Simulation summary

| Formula | Symmetry | System | Theory | Quadrupole coupling eQVzz/h of ³³S [MHz] | Net spin on the atom (in its Voronoi cell) [electrons] |
|---|---|---|---|---|---|
| wurtzite GaN | P6_3mc, hexagonal | S(N)–Ca(Ga) pair, charge +1, spin 1/2, about Cs symmetry, nucleus: S with 3 Ga at 2.23 to 2.24 Å and 1 Ca at 2.53 Å, part of the defect, 3.55 Å from the atom with the most spin | r2SCAN on HSE06 geometries | 11.1 | 0.005 |